Calculated properties

BaIn₂O₄ (P2₁/m) by PBEsol => electron effective mass 0.32 electron masses
LiC₂Se₂ (C2/m) by r2SCAN => electron effective mass 0.54 electron masses
KLaTi₂O₆ (Amm2), fixed KLaZr₂O₆ cell by BLYP => electron effective mass 2.01 electron masses
CuInTe₂ (Pm) by TASK => electron effective mass 0.30 electron masses; vs experiment: CuInTe2 (I-42d): electron mass = 0.155 m_e (density-of-states, donor degeneracy factor 1/2 assumed, carrier concentration vs temperature)
Si₃C₄ (C2/m) by r2SCAN => electron effective mass 0.40 electron masses
CuBGeS₄ (I4̄) by vdW-DF-cx (remark: doubtful) => electron effective mass 0.61 electron masses
ZrGeO4 (P4/nbm), +2% biaxial strain in the (001) plane, other dimensions held by AK13 => electron effective mass 1.57 electron masses
Pb₂Mg₄SSe₅ (P3m1), fixed Pb₂Cd₄SSe₅ cell by r2SCAN => electron effective mass 0.90 electron masses
InGa₂AlSb₄ (Ama2) by r2SCAN (remark: doubtful: the gap is so narrow that the bands may be inverted) => electron effective mass 0.04 electron masses
AgAl₃P₂Se₂ (P4̄m2) by r2SCAN => electron effective mass 0.40 electron masses
α-CF4 (C2/c) by rVV10 => electron effective mass 0.67 electron masses
trigonal Se by MS2 => electron effective mass 0.24 electron masses
Sc₂Te₂ClBr (Cm) by HSE06+D3 (remark: doubtful) => electron effective mass 1.34 electron masses
Bi₂Sb₂SeTe₅ (Cm) by PBEsol+D3 (remark: doubtful: the gap is so narrow that the bands may be inverted) => electron effective mass 0.12 electron masses
Ca₄TiN₄ (P1̄), -3% uniaxial deformation along [001], cell otherwise fixed by PBEsol => electron effective mass 0.52 electron masses
C6H4BrPO2 (P1), at 2 GPa by r2SCAN+D3(BJ) => electron effective mass 1.27 electron masses